DFT results

Formula  Symmetry  System  Functional  Remark  Result  experiment
HfSeS  Cm  two-dimensional structure, 1L  PBE+D3(BJ)  -  cleavage energy 0.40 J/m²  -
Be2ZnF6  C222  -  r²SCAN  -  mean distance from Zn to its 4 nearest neighbours 1.899 Å  -
ordered CdS0.25Se0.75  P3m1  Te_Se defect (site 2 of 3), 1 out of 12  MACE-MPA-0 (machine-learned potential)  -  substitution energy 0.46 eV  -
(11-20) ordered Sn0.25Si0.75 surface  R3m  H-terminated 12.2 Å slab  r²SCAN  -  surface energy relative to the bulk and H2 molecules 0.083 J/m²  -
TiMoAl4  Amm2  -1% biaxial strain in the (010) plane, indexed on the ordered cell  AM05  -  density of states within about 0.4 eV of the Fermi level 0.618 states/eV per atom  -
W3MoS2Se6  P3m1  I_S defect (next to 3 Mo), 1 out of 6  PBE+D3(BJ)  -  lattice constant a 3.256 Å; lattice constant c 25.56 Å; mean distance from the doped site to its 3 nearest neighbours 2.774 Å; change in volume per atom 1.954 %  -
(110) zincblende cadmium(II) selenide surface  F-43m  10.7 Å slab  GGA-PBEsol  -  ionization potential 5.65 eV  CdSe (wurtzite, P63mc): ionisation energy 6.62 eV ((110) face, photothreshold)
HgTe  -  (110) film, about 7 Å thick  GGA-PBE  -  theoretical band gap 0.69 eV  -
PAsO4  Pnma  vanadium incorporated on the phosphorus sublattice, 1 out of 8  r2SCAN+rVV10  doubtful: it includes the strain energy of another functional's geometry  substitution energy -0.26 eV  -
ordered Sn0.75Ge0.25C  -  two-dimensional structure  GGA-PBE  doubtful: the cell and its end members may not have kept one structure  energy of mixing from GeC and SnC as such sheets 36.06 meV/atom  -
galena (PbS)  Fm-3m  neutral S vacancy, 32-atom cell, Pb-rich  BLYP  doubtful: it includes the strain energy of another functional's geometry  defect formation energy 0.52 eV  -
bct elemental silicon  I4/mmm  -  r2SCAN+rVV10  -  bulk modulus 90 GPa  Si (Fd-3m): bulk modulus 98 GPa (isothermal)